HSE06+D3(BJ) predicts that 1T-VTe2 [P-3m1] (spins alternating (10-11) planes) has a calculated band gap of 0.0 eV. HSE12s gives MnPd4Au [P-1] a calculated band gap of 0.0 eV. optB88-vdW gives Ba2GaNbO6 [Fm-3m] a calculated band gap of 3.4 eV. r²SCAN+rVV10 gives ZnSnSSe [P63mc, #186] (+0.5% biaxial strain in the (0001) plane) a calculated band gap of 0.9 eV. mTASK gives C2H6Cl5TaS [Cmc21, #36] a calculated band gap of 3.5 eV. HSE06 hybrid DFT predicts that ordered Ca3Al0.5Ga0.5O [Fm-3m, #225] has a calculated band gap of 0.0 eV. PBEsol+SOC predicts that ordered Hf0.5Zr0.5N [P-6m2, #187] has a calculated band gap of 0.0 eV. DFT (PBEsol) gives Mg2AgAlS4 [Aem2, #39] a calculated band gap of 1.6 eV. MS1 predicts that NbSn3S5Se3 [Cm, #8] (at 1 GPa) has a calculated band gap of 0.0 eV. HSE06 hybrid DFT gives La2AsBi [Imma, #74] a calculated band gap of 0.0 eV. rSCAN predicts that TaNbCo4 [P-3m1] has a calculated band gap of 0.0 eV. optB88-vdW gives Sc2NiInO6 [R3, #146] a calculated band gap of 0.0 eV. PBE0 predicts that BaScAuSe3 [P21/m, #11] has a calculated band gap of 1.6 eV. LC-ωPBE gives ZnMn2SnO6 [R3] (spins ferromagnetic) a calculated band gap of 6.0 eV. DFT (PBEsol) predicts that ordered HfZr0.25Ti0.75O [Cm, #8] (+1.6% biaxial strain in the (010) plane, other dimensions held) has a calculated band gap of 0.0 eV. HSE06 hybrid DFT gives KAg3ZrSe2S2 [Cmm2, #35] (+3% biaxial strain in the (001) plane, other dimensions held) a calculated band gap of 2.1 eV. r2SCAN meta-GGA predicts that NbTiPt6 [P4/mmm, #123] has a calculated band gap of 0.0 eV. DFT-LDA predicts that AgCu4S4 [P-3m1, #164] has a calculated band gap of 0.0 eV. SCAN0 gives hexagonal CsNiF3 [P63/mmc, #194] (spins ferromagnetic) a calculated band gap of 8.2 eV. r2SCAN meta-GGA predicts that Ru6Al [R-3, #148] has a calculated band gap of 0.0 eV. DFT (PBEsol) gives Cd2Hg4S3Se3 [P3m1] (+2.4% biaxial strain in the (0001) plane) a calculated band gap of 0.0 eV. evGW0@r²SCAN gives ordered GeSe0.5Te0.5 [Pmn21, #31] (+2.4% biaxial strain in the (010) plane, other dimensions held) a calculated band gap of 1.2 eV. HSE06+D3 gives SbOBr [P4/nmm, #129] (+3% biaxial strain in the (001) plane) a calculated band gap of 2.1 eV. rev-vdW-DF2 gives CS2 [Pnma] a calculated band gap of 2.7 eV.